DFT results

HSE06 hybrid DFT run on monoclinic HfO2 (space group P21/c), Ti on Hf's site next to a vacancy of Hf (remark: some electrons of Ti_Hf–v_Hf(-5) may be the host's own; Ti_Hf–v_Hf(-5) may not be converged; Ti_Hf–v_Hf can rearrange into a lower defect) finished: total magnetic moment in charge state -5 = 1 μB
HSE06 hybrid DFT run on α-Al2O3, La_Al-La_Al finished: total magnetic moment in charge state +2 = 2 μB, total magnetic moment in charge state +1 = 1 μB, total magnetic moment in charge state 0 = 0 μB, total magnetic moment in charge state -1 = 1 μB